With r2SCAN, we obtain for orthorhombic Al2In2NP3 in Pmm2 (-3% uniaxial strain along [010]) a calculated smallest direct gap of 0.468 eV. Calculations on KLiCu2Br4 in I222 (+1% uniaxial strain along [010], other dimensions held) with HISS yield a calculated smallest direct gap of 5.106 eV.